Computed values

HSE06 hybrid DFT gives TiOsGa2 in F-43m a calculated band-gap energy of 0.00 eV.
GGA-PBEsol gives Hf3NbCN3 in Pmm2 a heat of formation of -1.55 eV atom⁻¹.
r2SCAN+rVV10 predicts that NaO$_{3}$ (sodium ozonide) in P2$_{1}$, monoclinic (+0.5% [001] uniaxial strain) has a density of electronic states g(E) within roughly 0.2 eV on either side of the Fermi level of 1.116 states/eV per atom, an E$_{strain}$ of -0.020 meV/atom and a uniaxial tensile stress (negative in compression) of -0.021 GPa.
DFT-LDA gives Cd3Zn3SeTe5 in P3m1 (remark: doubtful: the gap is so narrow that the bands may be inverted) a m$_{e}$* of 0.05 m₀.
r2SCAN meta-GGA predicts that hexagonal vanadium disilicide (+2.25% shear deformation between [11$\bar{2}$0] and [1$\bar{1}$00]) has a lowest zone-center optical phonon frequency (negative if imaginary) of 158.2 cm^-1.
BLYP gives Pd$_{2}$Mn in C2/m, monoclinic (remark: not the ground state) a magnetic moment of 1.51 μB per atom.
AM05 predicts that GaAlAg$_{2}$S$_{4}$ in I$\bar{4}$, tetragonal has a calculated minimum vertical band gap of 1.470 eV.
r2SCAN+D3(BJ) gives Cd4Hg2Se2Te3S in C2 a volume per atom of 30.9 Å³ per atom.
HSE03 predicts that CaAgGeSi2 in I4mm has a density of electronic states g(E) within roughly 0.2 eV on either side of the Fermi level of 0.207 states/eV per atom.
optB88-vdW predicts that AgPd$_{5}$S in P4/mmm, tetragonal (remark: doubtful) has a density of electronic states g(E) within roughly 0.2 eV on either side of the Fermi level of 0.582 states/eV per atom.
MACE-MPA-0 (machine-learned potential) gives Fe$_{4}$LaSr$_{3}$C$_{4}$ in I4mm, tetragonal a bulk elastic modulus of 62 GPa.
r2SCAN+D3(BJ)-ATM gives ThLi$_{2}$Rb$_{2}$O$_{4}$ in C2/m, monoclinic (biaxially strained by +1.5% in the (010) plane) an ε(0) of 12.8.
mBJ predicts that AuCs$_{2}$As in Cmcm, orthorhombic (biaxially strained by -0.75% in the (001) plane) has a calculated band-gap energy of 1.41 eV.
GGA-PBEsol gives AlPtLa$_{2}$ in Amm2, orthorhombic a heat of formation of -0.70 eV atom⁻¹.
r2SCAN meta-GGA gives Cd$_{4}$ZnBeS$_{6}$ in Cm, monoclinic a heat of formation of -0.91 eV atom⁻¹.
r2SCAN meta-GGA gives ZnNi$_{2}$Y in R$\bar{3}$m, rhombohedral a density of electronic states g(E) within roughly 0.2 eV on either side of the Fermi level of 0.566 states/eV per atom, a mean Fermi speed of 4.157 10⁵ m/s, a directionally averaged bare plasma frequency of 4.796 eV, an ab-plane unscreened plasma frequency of 5.395 eV, a bare c-axis plasma frequency ω$_{p}$,c of 3.287 eV and a directionally averaged resistivity–mean free path product of 11.21 10⁻¹⁶ Ω m².
rVV10 gives Hf$_{3}$S$_{3}$Se$_{2}$Te in P3m1, trigonal (biaxially strained by +1.5% in the (0001) plane) a volume per atom of 25.6 Å³ per atom.
r2SCAN meta-GGA gives Zn$_{3}$HfCd$_{2}$ in P4/mmm, tetragonal a density of electronic states g(E) within roughly 0.2 eV on either side of the Fermi level of 0.285 states/eV per atom.
PBEsol+D3 gives AlGaSrS$_{4}$ in P4/nbm, tetragonal a directional harmonic mean hole mass ⟨1/m$_{h}$*⟩⁻¹ of 0.833 m₀.
PET-OMAD-S (machine-learned potential) predicts that AgPtMg$_{2}$ in Fm$\bar{3}$m, cubic has a speed of sound (longitudinal, polycrystalline) of 3.869 km/s, an isotropic aggregate V$_{S}$ of 1.845 km/s and a Debye temperature Θ$_{D}$ from the average sound velocity of 243.3 K.
DFT-LDA gives orthorhombic perovskite potassium niobate (+3.38% shear deformation between [001] and [100]) an E$_{strain}$ of 4.106 meV/atom and a σ$_{shear}$ of 3.166 GPa.
DFT-LDA predicts that Cs2TeS2 in Cmc21 (remark: doubtful: it includes the strain energy of another functional's geometry) has a heat of formation of -0.93 eV atom⁻¹.
r2SCAN meta-GGA predicts that SrLi$_{2}$Se$_{2}$ in P$\bar{3}$m1, trigonal has an a-axis lattice constant of 4.328 Å, a c-axis lattice parameter of 7.154 Å, a ρ of 3.712 g/cm3 and a mean nearest-neighbour (NN) spacing of 2.677 Å.
HSE06+D3(BJ) predicts that ScSb$_{3}$Se$_{2}$Te$_{4}$ in R3m, rhombohedral has a calculated band-gap energy of 0.49 eV.
r2SCAN meta-GGA gives VTl2F4 in I4/mmm (+2.4% biaxial strain in the (001) plane) a lowest zone-center optical phonon frequency (negative if imaginary) of 29.39 cm^-1.
HSE06 hybrid DFT gives Li2BaZrO4 in I-42m a volume per atom of 14.1 Å³ per atom.
HSE06+D3(BJ) gives BiSbTe$_{5}$ in Cm, monoclinic (-2% [010] uniaxial strain) a calculated minimum vertical band gap of 0.961 eV.
GGA-PBEsol predicts that Sc2ZnO4 in R3m (at 4 GPa) has a volume per atom of 11.8 Å³ per atom.
rev-vdW-DF2 gives AsSeBr in P6$_{3}$mc, hexagonal an elastic constant C$_{13}$ of 11.35 GPa, an elastic constant C$_{33}$ of 31.19 GPa, an elastic constant C$_{44}$ of 9.52 GPa and a polycrystalline Poisson's ratio ν (Hill average) of 0.259.
mTASK gives BaSrSn2S6 in Amm2 a directional harmonic mean hole mass ⟨1/m$_{h}$*⟩⁻¹ of 0.774 m₀.
r2SCAN meta-GGA gives RbCdSbBr5Cl in P1, No. 1 a ρ of 3.745 g/cm3, a mean nearest-neighbour (NN) spacing of 2.794 Å, an a-axis lattice constant of 7.118 Å, a b lattice parameter of 7.134 Å, a c-axis lattice parameter of 7.509 Å and an average distance from Cl to its 2 nearest neighbors of 2.663 Å.
r2SCAN meta-GGA gives AgLaSeTe in R$\bar{3}$m, rhombohedral a lowest zone-center optical phonon frequency (negative if imaginary) of 18.87 cm^-1.